Calculated properties

Calculations on the recoil ejection of ZnCl from the surface of initially bare wurtzite ZnO(10-10), then modified (O replaced by 2 Cl: 1.5 per nm²) (kick along the outward normal to the group ZnCl as a whole with ligands that it shared with its neighbours, which has 2 Zn-O, 1 Zn-Cl and 2 Cl-Zn bonds to the surface and whose Zn lies 2.85 Å below the highest atom, 1.34 nm² cell at 0 K, one trajectory after a recoil of 6.541 eV, the departing fragment being the kicked atoms with any ligands that hung on them, less any that have broken away) with r²SCAN molecular dynamics yield a force pulling the departing fragment back (at 165.17 fs) of 0.76 eV/Å, a force pulling the departing fragment back (at 207.17 fs) of 0.87 eV/Å and a force pulling the departing fragment back (at 264.17 fs) of 0.30 eV/Å.
Calculations on the Ca_Ga-V_Ga complex in beta-gallium sesquioxide (#12) (4-fold O-coordinated Ga site (mean distance 1.84 Å) and 6-fold O-coordinated Ga site (mean distance 2.00 Å), total magnetic moment 2 μB for q = 0 and 1 μB for q = -1) with HISS (remark: the same atoms are lower as another defect; such values missed their lab check) yield a relaxation energy (charge 0, from the geometry of charge -1) of 1.36 eV, a Huang Rhys factor (charge 0, from the geometry of charge -1) of 35, an effective phonon energy (charge 0, along the 0/-1 configuration coordinate) of 34 meV, a relaxation energy (charge -1, from the geometry of charge 0) of 1.46 eV, a Huang Rhys factor (charge -1, from the geometry of charge 0) of 35 and an effective phonon energy (charge -1, along the 0/-1 configuration coordinate) of 37 meV.
With a mean-field microkinetic model on RPBE//rev-vdW-DF2 (worse than guessing on published processes), we obtain for thermal ALD of HfSi on Si-terminated HfSi(210) (axes b < c < a) from HfCl4, then Si2Cl6, then H2 (doses: 10 Pa for 2 s then 100 Pa for 10 s then 100 Pa for 10 s, with 5 s purges) (remark: this model missed its lab check; some by-products' volatility is assumed; saturation is unsure, as dense layers rebuild the surface; no growth of HfSi; that may be false, as this functional puts deposition too far uphill) a net Hf growth per cycle (400 °C) of 0.00 atoms/nm² and a net Si growth per cycle (400 °C) of 0.00 atoms/nm².
With harmonic transition-state theory on optB88-vdW//rev-vdW-DF2, we obtain for the bond scission of adsorbed CCCH2O that gives CH2CC* and O* on iridium (100) (remark: the same calculation in rev-vdW-DF2 missed its lab check on barriers) a log10 of the forward rate constant in s⁻¹ (200 °C) of 6.3, a log10 of the forward rate constant in s⁻¹ (300 °C) of 7.6, a log10 of the forward rate constant in s⁻¹ (400 °C) of 8.5 and a log10 of the backward rate constant in s⁻¹ (300 °C, per site at unit coverages) of 2.0.
With DFT (r2SCAN), we obtain for a Ga atom (bonded to 4 O; 2.77 Å from the defect) at an O vacancy holding two H (charge +2; as one H on metal and a hydroxyl; the missing O was bonded to 2 Ga and 1 Zn; nearest metals Ga at 1.8 Å, Ga at 1.9 Å, Zn at 2.6 Å, Ga at 2.9 Å and Ga at 3.7 Å) in amorphous multicomponent oxide with In, Ga and Zn cations in a mole ratio of 1:4:1 (remark: not checked against measurements; a learned potential made the glass; without the cell's charged background, about 0.2 eV higher per unit of positive charge; with the core hole its sign may differ) an initial-state Ga 1s binding-energy shift (relative to its element's mean in the defect-free film) of 0.00 eV and an initial-state Ga 1s binding-energy shift (relative to the same atom without the defect) of 0.08 eV.
With rev-vdW-DF2, we obtain for the band of the O-H stretch of hydrogen-bonded OH bonded to Si (the lower in wavenumber of 2 such; one mode per cell) at the reacting site before the step O-H* + SiMe3(OMe) → O-SiMe2(OMe)* + CH4 on amorphous SiO2 with 4.1 OH per nm² (1.5 nm² cell) (remark: such values missed their lab check in r2SCAN+rVV10; one small patch, and a learned potential made the glass) a harmonic wavenumber of 3372 cm-1.
Calculations on Ga on As's site near the interface of Al2O3 on In0.5Ga0.5As(110) (0.7 Å into the In0.5Ga0.5As from interface 1, the upper (110) face of In0.5Ga0.5As against Al2O3, at a site bonded to 1 Al + 2 Ga + 1 In, Fermi level at the VBM of In0.5Ga0.5As, against α-Ga and grey As) with HISS (remark: one site in one model; includes a wider rearrangement of the stack; a hybrid's energy for a metal is a doubtful reference; not checked against measurements) yield a formation energy (charge +1) of 0.02 eV.
Calculations on a surface Pd atom (bonded to 9 Pd, and to Cl of the adsorbate; level with the adsorbate-free surface's top heavy atom; one of 3 alike) beside reacted ClF3 (split into Cl (on Pd) and 3 × F (on Pd)) on uncovered (111) face of palladium (θ = 0.95 nm⁻²) with r²SCAN on r²SCAN+rVV10 geometries (remark: other products may be lower) yield a Bader charge of Pd (ground state) of 0.11 e, a Bader charge of Pd (with the core hole, counting its charge) of 0.27 e and a range of the initial-state Pd 3d5/2 shifts over the like atoms (highest less lowest) of 0.06 eV.
Calculations on the P_Te-P_Te complex in zinc-blende cadmium(II) telluride (#216) (charge +1, C2v symmetry, atom: the other of the defect's two P, with 1 P and 3 Cd as neighbours) with DFT (r2SCAN) yield an on-site force constant (stiffest axis, with all other atoms held) of 13.6 eV/Å², an on-site force constant (middle axis, with all other atoms held) of 8.16 eV/Å² and an on-site force constant (softest axis, with all other atoms held) of 4.15 eV/Å².
With DD-RSH-CAM, we obtain for the point defect Ru_Ga in ordered Ga0.5Al0.5Sb (#115) (alloy with an ordered atomic arrangement) a distance from the Ru atom to its nearest neighbour, Sb (charge +1) of 2.53 Å, a displacement of the Ru atom from the lattice site (charge +1) of 0.08 Å, a distance from the Ru atom to its nearest neighbour, Sb (charge 0) of 2.55 Å, a displacement of the Ru atom from the lattice site (charge 0) of 0.07 Å, a distance from the Ru atom to its nearest neighbour, Sb (charge -1) of 2.57 Å and a displacement of the Ru atom from the lattice site (charge -1) of 0.01 Å.
With rev-vdW-DF2, we obtain for Al in place of one N atom in the top plane of the N-terminated ε-TaN(10-11) surface (Al relaxes off the site) (remark: metastable, as the impurity lies lower away from the site) a distance from Al to the nearest Ta of 2.84 Å.
With r²SCAN+rVV10, we obtain for (001)-oriented monoclinic P21/c ZrO2 between two N-ended TiN(111) electrodes, short-circuited (8 cation planes thick, clamped to the polar phase's lattice, twofold axis a along the polar phase's long axis, rock-salt TiN strained to fit the film, abrupt single-domain model, at the wider of its two interfaces) (remark: not checked against measurements; the film didn't stay uniform, so its phase and any polarization are only the starting ones; an electrode reconstructed; the film reconstructed here) a distance from the film's outermost cations to the electrode's first plane of 2.92 Å, a buckling of the electrode's first plane of 0.40 Å, a Bader charge of the nearer half of the electrode of -0.19 e/nm², a mean Bader charge of the film's outermost O of -1.27 e and a greatest height of the film's O beyond its outermost cations of 0.99 Å.
Calculations on gaseous Mo(CO)(NH3) (name: ammine(carbonyl)molybdenum) with binary-encounter-Bethe (BEB) theory on G0W0 levels//ωB97X-D3(BJ) (remark: not checked against measurements) yield a total electron-impact ionization cross section at 50 eV of 15.1 Å², a total electron-impact ionization cross section at 70 eV of 15.5 Å², a total electron-impact ionization cross section at 100 eV of 14.8 Å², a total electron-impact ionization cross section at 200 eV of 11.6 Å², a total electron-impact ionization cross section at 500 eV of 6.83 Å² and a total electron-impact ionization cross section at 1000 eV of 4.13 Å².
With r²SCAN+rVV10, we obtain for the band of the O-H stretch of OH bonded to Ga (2 modes per cell) on OH/H2O-terminated GaN(0001) (3:1 ratio, all surface Ga atoms capped) (simulation cell of 1.0 nm²) (remark: not checked against measurements; the slab has an unscreened polarization field) an infrared intensity (per cell, field normal to the surface) of 16 km/mol.
With DFT (r2SCAN), we obtain for the P_In-V_In complex in zinc-blende indium monophosphide (charge -1, Cs symmetry, local vibrational mode: the highest of 10 found about its light atoms, mainly a stretch of P-P) (remark: further local modes may be missing) a harmonic wavenumber of 409 cm-1 and a harmonic wavenumber (64-site cell, one k-point) of 416 cm-1.
Calculations on an O vacancy near the interface of SiO2 on the polar faces of GaN (6.1 Å into the amorphous SiO2 from interface 1, the Ga face, (0001), of GaN against SiO2, total charge +1, reaction: Si-H-Si → Si-Si + H on a nearby anion) with DFT (r2SCAN) (remark: one path at one site in one model; more than one step, with one saddle converged; the products have a lower arrangement; not checked against measurements) yield a reverse barrier of 0.63 eV.
Calculations on AlP (F-43m) with a substitutional sulfur concentration of 1.5×10²¹ cm⁻³ (6.25% of the phosphorus sublattice) (periodically repeated neutral dopants, lattice constants fixed at the undoped r2SCAN values, no SOC) with HSE06 on r²SCAN geometries (remark: not checked against measurements) yield a Fermi level above the conduction band edge (undoped host with as many electrons in jellium) of 0.548 eV.
With PBEsol (partly with r²SCAN force constants) + T-matrix and Boltzmann transport, we obtain for interstitial P in monoclinic HfO2 (P21/c) (charge +3, no free-carrier scattering, averaged over directions) (remark: the same calculation in r2SCAN missed its lab check on dopants that give free carriers; the defect's scattering is probably a little low; the host's anharmonic force constants fit less well than usual) a threshold defect concentration (lowering the lattice thermal conductivity at 300 K by 10%) of 2.7e+19 cm⁻³ and a threshold defect concentration (lowering the lattice thermal conductivity at 300 K by 50%) of 4.3e+20 cm⁻³.
Calculations on a Cl atom (bonded to Al; accepting an H bond from N; one of 3 alike) of intact adsorbed AlCl3 on a-Si2N2O terminated by NH2 (1.7 nm⁻²), OH (3.4 nm⁻²) and NH (3.4 nm⁻²) (θ = 0.85 nm⁻²) with PBEsol ΔSCF on r²SCAN+rVV10 geometries (remark: not checked against measurements; one small patch, and a learned potential made the glass; the surface is metastable, as it has a lower form; a bond of the surface opens) yield a core-level Cl 2p3/2 binding-energy shift (relative to Cl bonded to Al in gaseous AlCl3) of -3.15 eV.
With RPBE on rescaled r²SCAN geometries, we obtain for a free-standing 0.44 nm diameter [110] nanowire of Ru2Al3 (I4/mmm) (5 atoms per repeat, as Al3Ru2) (remark: not checked against measurements) an excess energy over the bulk crystal (0 K) of 1.682 eV/atom and an excess energy per nominal surface area (0 K) of 2.16 J/m².
Calculations on Eu-substituted Pbca Hf0.5Zr0.5O2 (antipolar orthorhombic), Eu/(all cations) = 6.25%, compensating O vacancy site fraction = 1.56% (zero external stress, random alloy modelled by one Hf15Zr15Eu2O63 SQS) with r²SCAN+rVV10 yield a volume per cation site of 33.74 Å³.
Calculations on adsorbed ClF3 on bare Ni(111) (coverage 1.20 per nm², reacted: split into Cl (on Ni) and 3 × F (on Ni), 3 Cl-F bonds opened) with vdW-DF2 yield a shortest bond from adsorbate Cl to surface Ni of 2.37 Å.
Calculations on the reaction [B(C6H5O2)(OH)2](aq) ⇌ [B(C6H4O2)(OH)2]⁻(aq) + H⁺(aq) (ligand, in any protonation state: catecholate) with ωB97M-V/SMD//B3LYP-D4 with no outer waters and a literature proton hydration energy (remark: this method missed its lab check; the method's mean absolute error on like measurements is 4.1 log units) yield a pKa at 25 °C of 1.4 and a standard Gibbs energy of reaction at 25 °C of 8.2 kJ/mol.
Calculations on the reaction SiH3N(CH3)2* → SiH2N(CH3)2* + H* on Si-terminated NiSi2(111) precovered with 15.6 Ni per nm² (1.15 nm² cell) with rev-vdW-DF2 yield a Si-H distance in the transition state (breaking bond) of 3.07 Å, a magnitude of the transition state's imaginary frequency (rigid slab) of 402 cm-1, a net Bader charge on the adsorbate in the transition state of -0.31 e and a zero-point correction to the forward barrier of -0.06 eV.